W4S7Se (P3m1), uniaxial [11-20] strain of -3% | r2SCAN | hole effective mass (harmonic mean over directions): 0.937 mₑ
Ba3AsPO8 (R3m), +4.5% uniaxial strain along [0001] | GLLB-SC (remark: doubtful) | hole effective mass (harmonic mean over directions): 3.470 mₑ
GaAlO3 (Cm), +3% biaxial strain in the (100) plane | WC | hole effective mass (harmonic mean over directions): 3.593 mₑ
RbTlBi2O4 (C2), +1% uniaxial strain along [100] | PBE+D3(BJ) | hole effective mass (harmonic mean over directions): 1.945 mₑ
Cs4MgAs2Cl12 (R-3m) | PBE+D3(BJ) | hole effective mass (harmonic mean over directions): 1.832 mₑ
TeSe2 (P43212), +2% biaxial strain in the (110) plane, other dimensions held | PBE | hole effective mass (harmonic mean over directions): 0.509 mₑ | elastic strain energy: 1.824 meV/atom | avg. in-plane stress (+ = tension): 0.637 GPa
perovskite SrTaNO2, under biaxial strain of +2.4% in the (001) plane | PBEsol | hole effective mass (harmonic mean over directions): 0.359 mₑ | elastic strain energy: 15.59 meV/atom | avg. in-plane stress (+ = tension): 8.073 GPa
Ge3Si7 (Imm2), under biaxial strain of -0.8% in the (001) plane | PBEsol (remark: doubtful: the gap is so narrow that the bands may be inverted) | hole effective mass (harmonic mean over directions): 0.175 mₑ
h-BN (P63/mmc) | vdW-DF (remark: doubtful) | hole effective mass (harmonic mean over directions): 1.017 mₑ
Na2TaNbO6 (R3), +1.5% biaxial strain in the (0001) plane | PBE (remark: doubtful) | hole effective mass (harmonic mean over directions): 2.866 mₑ
Rb2KVO8 (I-42m) | LDA (remark: doubtful) | hole effective mass (harmonic mean over directions): 3.841 mₑ
19H-SiC, under biaxial strain of +2.4% in the (0001) plane | PBE | hole effective mass (harmonic mean over directions): 0.530 mₑ | avg. in-plane stress (+ = tension): 12.55 GPa; vs experiment: unstrained SiC (phase not stated): hole mass 1 m_e